First-principles data

Y₂Bi in I4/mmm (element: F) was studied in r²SCAN, where its magnitude of the volume change per added F atom equals 15.0 Å³.